Calculated properties

When an O atom (bonded to 2 In and 2 Zn; 2.45 Å from the defect) at an O vacancy holding two H (charge +2; as one H on metal and a hydroxyl; the missing O was bonded to 2 In and 1 Zn; nearest metals In at 2.1 Å, Zn at 2.1 Å, In at 2.2 Å, Ga at 2.9 Å and Zn at 3.4 Å) in amorphous InGaZnO4 (cooled at 3 K/ps) is calculated with r2SCAN meta-GGA (remark: such values missed their lab check; a learned potential made the glass), the C_Q (e²qQ/h) of ¹⁷O is -4.10 MHz and the asymmetry η_Q of the quadrupole coupling tensor is 0.64.